LAK on r²SCAN geometries predicts that an O atom (bonded to 1 In and 3 Zn at 1.91 to 2.29 Å) in amorphous multicomponent oxide with In, Ga and Zn cations in a mole ratio of 5:1:6 (quenched sample no. 2, free of defects) (remark: such values missed their lab check; a learned potential made the glass) has a ¹⁷O NMR quadrupolar coupling parameter C_Q of 3.29 MHz.

LAK on r²SCAN geometries predicts that an O atom (bonded to 1 In, 1 Ga and 2 Zn at 1.88 to 2.16 Å) in amorphous In-Ga-Zn oxide (In:Ga:Zn = 2:1:2) (defect-free, quenched sample 4) (remark: such values missed their lab check; a learned potential made the glass) has a ¹⁷O NMR quadrupolar coupling parameter C_Q of 1.76 MHz.

HSE06 on r²SCAN geometries predicts that an O atom (bonded to 3 In at 2.05 to 2.13 Å) in amorphous InGaZnO4 (defect-free, quenched sample 6) (remark: such values missed their lab check; a learned potential made the glass) has a ¹⁷O NMR quadrupolar coupling parameter C_Q of 4.73 MHz.

HSE06 on r²SCAN geometries predicts that an O atom (bonded to 3 In and 1 Ga; to 4 In without the defect; 1.76 Å from the defect) at an O vacancy (charge +2; the missing O was bonded to 3 In and 1 Ga; nearest metals Ga at 1.9 Å, In at 2.3 Å, In at 2.5 Å, In at 2.5 Å and In at 3.4 Å) in amorphous In-Ga-O with In:Ga = 3:1 (remark: such values missed their lab check; a learned potential made the glass; includes a lasting rearrangement of the glass) has a ¹⁷O NMR quadrupolar coupling parameter C_Q of 1.63 MHz.

LAK on r²SCAN geometries predicts that an O atom (bonded to 1 In, 1 Ga and 2 Zn; 3.26 Å from the defect) at interstitial H (charge -1; as H on metal; nearest metals Zn at 1.5 Å, In at 2.0 Å, In at 3.3 Å, Zn at 3.6 Å and In at 3.7 Å) in amorphous multicomponent oxide with In, Ga and Zn cations in a mole ratio of 1:1:2 (remark: such values missed their lab check; a learned potential made the glass; usually not the lowest form at this charge; includes a lasting rearrangement of the glass) has a ¹⁷O NMR quadrupolar coupling parameter C_Q of 2.26 MHz.

DFT (r2SCAN) predicts that an O atom (bonded to 3 In; 2.97 Å from the defect) at an O vacancy (charge 0; the missing O was bonded to 2 In and 2 Zn; nearest metals Zn at 1.7 Å, Zn at 1.8 Å, In at 2.4 Å, In at 2.7 Å and Zn at 2.7 Å) in amorphous multicomponent oxide with In, Ga and Zn cations in a mole ratio of 5:1:3 (remark: such values missed their lab check; a learned potential made the glass) has a ¹⁷O NMR quadrupolar coupling parameter C_Q of 5.38 MHz and an EFG asymmetry parameter η of 0.39.

HSE06 on r²SCAN geometries gives an O atom (bonded to 4 In; 2.56 Å from the defect) at interstitial H (charge -1; as H on metal; nearest metals In at 1.8 Å, In at 2.0 Å, In at 2.4 Å, In at 3.2 Å and In at 3.6 Å) in amorphous multicomponent oxide with In, Ga and Zn cations in a mole ratio of 4:1:1 (remark: such values missed their lab check; a learned potential made the glass; the structure isn't a minimum in HSE06; usually not the lowest form at this charge; includes a lasting rearrangement of the glass) a ¹⁷O NMR quadrupolar coupling parameter C_Q of -1.41 MHz.

HSE06 on r²SCAN geometries predicts that an O atom (bonded to 2 In and 1 Ga; 2.93 Å from the defect) at an O vacancy holding one H (charge +1; as H on metal; the missing O was bonded to 3 In and 1 Ga; nearest metals In at 2.0 Å, Ga at 2.0 Å, In at 2.7 Å, In at 3.3 Å and Ga at 3.6 Å) in amorphous multicomponent oxide with In, Ga and Zn cations in a mole ratio of 2:1:1 (remark: such values missed their lab check; a learned potential made the glass) has a ¹⁷O NMR quadrupolar coupling parameter C_Q of 4.56 MHz.

DFT (r2SCAN) predicts that an O atom (bonded to 1 In and 2 Ga; 3.31 Å from the defect) at an O vacancy (charge +2; the missing O was bonded to 2 In and 2 Ga; nearest metals Ga at 2.2 Å, In at 2.6 Å, In at 2.7 Å, Ga at 2.7 Å and Ga at 3.4 Å) in amorphous In-Ga-O with In:Ga = 2:1 (remark: such values missed their lab check; a learned potential made the glass) has a ¹⁷O NMR quadrupolar coupling parameter C_Q of 4.08 MHz and an EFG asymmetry parameter η of 0.50.

LAK on r²SCAN geometries predicts that an O atom (bonded to 4 Ga; 3.22 Å from the defect) at an O vacancy (charge 0; the missing O was bonded to 3 Ga; nearest metals Ga at 1.6 Å, Ga at 1.6 Å, Ga at 1.9 Å, Ga at 3.4 Å and Ga at 3.5 Å) in amorphous Ga2O3 (remark: such values missed their lab check; a learned potential made the glass) has a ¹⁷O NMR quadrupolar coupling parameter C_Q of 2.13 MHz.

r²SCAN with semicore states predicts that an O atom (bonded to 2 Ga and 1 Zn at 1.83 to 2.00 Å) in amorphous multicomponent oxide with In, Ga and Zn cations in a mole ratio of 1:3:2 (quenched sample no. 4, free of defects) (remark: such values missed their lab check; a learned potential made the glass) has a ¹⁷O NMR quadrupolar coupling parameter C_Q of 5.66 MHz.

LAK on r²SCAN geometries gives an O atom (bonded to 4 Zn at 1.91 to 2.10 Å) in amorphous In-Zn-O with In:Zn = 1:1 (quenched sample no. 2, free of defects) (remark: such values missed their lab check; a learned potential made the glass; the sign means little, as η is near 1) a ¹⁷O NMR quadrupolar coupling parameter C_Q of 1.79 MHz.

DFT (r2SCAN) predicts that an O atom (bonded to 2 In and 2 Ga; 3.79 Å from the defect) at interstitial H (charge -1; as a hydroxyl; nearest metals Ga at 2.4 Å, Ga at 2.5 Å, Ga at 2.9 Å, In at 3.1 Å and Ga at 3.3 Å) in amorphous In-Ga-Zn oxide (In:Ga:Zn = 1:4:1) (remark: such values missed their lab check; a learned potential made the glass; metals trap two of the electrons, and in HSE06 such forms are almost never as stable as charge +1) has a ¹⁷O NMR quadrupolar coupling parameter C_Q of -2.14 MHz and an EFG asymmetry parameter η of 0.57.

HSE06 on r²SCAN geometries gives an O atom (bonded to 2 In and 1 Zn; 2.76 Å from the defect) at an O vacancy (charge 0; the missing O was bonded to 2 In and 1 Zn; nearest metals In at 1.7 Å, In at 1.9 Å, Zn at 2.1 Å, In at 3.4 Å and In at 3.5 Å) in amorphous In-Ga-Zn oxide (In:Ga:Zn = 10:1:1) (remark: such values missed their lab check; a learned potential made the glass; it may ionize in a larger cell) a ¹⁷O NMR quadrupolar coupling parameter C_Q of 5.00 MHz.

DFT (r2SCAN) gives an O atom (bonded to 2 In and 1 Ga at 1.86 to 2.27 Å) in amorphous In-Ga-Zn oxide (In:Ga:Zn = 2:2:1) (defect-free, quenched sample 6) (remark: such values missed their lab check; a learned potential made the glass) a ¹⁷O NMR quadrupolar coupling parameter C_Q of 5.06 MHz and an EFG asymmetry parameter η of 0.26.

DFT (r2SCAN) gives an O atom (bonded to 1 Ga and 2 Zn at 1.82 to 1.96 Å) in amorphous multicomponent oxide with In, Ga and Zn cations in a mole ratio of 4:2:3 (quenched sample no. 4, free of defects) (remark: such values missed their lab check; a learned potential made the glass) a ¹⁷O NMR quadrupolar coupling parameter C_Q of 5.79 MHz and an EFG asymmetry parameter η of 0.18.